Computed values

Compound, Symmetry, Theory, Energy to give off solid S by the RPA [eV per S atom]
triclinic ScSbS4, P-1, the RPA on a reaction (on r²SCAN's orbitals), -0.94